With SevenNet-l3i5 (machine-learned potential), we obtain for a $\mathrm{Bi_{Ga}}$ (q = 0) center in zinc-blende GaBi in F-43m, no. 216 (32-atom simulation cell, Ga-rich chemical potentials) an E$_{form}$ of 0.4 eV.
Calculations on a neutral Li interstitial in SnSi3Ge4 in P1 (32-atom cell, from the pure elements) with PET-OMAD-S (machine-learned potential) yield an E$_{form}$ of -0.2 eV.
With r²SCAN, we obtain for a $\mathrm{Fe_{Ni}}$ (q = 0) center in cubic Co$_3$NiFe$_4$ intermetallic in Im-3m, no. 229 (32-atom supercell, referenced to the pure elements) (remark: doubtful: it includes the strain energy of another functional's geometry) an E$_{form}$ of -0.4 eV.
With PET-MAD-S 1.6 (machine-learned potential), we obtain for a neutral Ru vacancy in ThCr2Si2-type BaRu2As2 in I4/mmm (25-atom cell, from the pure elements) an E$_{form}$ of 1.0 eV.
Calculations on a $\mathrm{V_{Ga}}$ (q = 0) center (site 1 of 2) in a sheet of GeGa$_2$Te$_4$ (28-atom supercell, referenced to the pure elements) with GGA-PBEsol yield an E$_{form}$ of 1.5 eV.
Calculations on a $\mathrm{V_{Ge}}$ (q = 0) center (site 1 of 2) in triclinic HfSnGe$_2$Si$_2$N$_8$ in P1, no. 1 (28-atom supercell, referenced to the pure elements) with rSCAN (remark: doubtful: it includes the strain energy of another functional's geometry) yield an E$_{form}$ of 6.5 eV.
Calculations on a $\mathrm{H_{i}}$ (q = 0) center in wurtzite MgTe in P6$_3$mc, no. 186 (36-atom simulation cell, Te-rich chemical potentials) with revTPSS (remark: doubtful: it includes the strain energy of another functional's geometry) yield an E$_{form}$ of 2.1 eV.
With PET-OMat-S (machine-learned potential), we obtain for a $\mathrm{V_{Se}}$ (q = 0) center in a sheet of Sc$_2$SeTe$_2$ (35-atom supercell, referenced to the pure elements) an E$_{form}$ of 3.4 eV.